{"compound": "Cu₂Pt₃", "space_group": "P3̄m1", "method": "LAK", "calculated band gap [eV]": 0.00}
{"compound": "Mg₂SrO₃", "space_group": "Immm", "method": "DD-r2SCANH", "calculated band gap [eV]": 6.40}
{"compound": "In2B3P4As", "space_group": "R3m", "method": "HSE06", "calculated band gap [eV]": 0.00}
{"compound": "BaTiTa2O8", "space_group": "P-3m1", "method": "PBEsol", "calculated band gap [eV]": 3.04}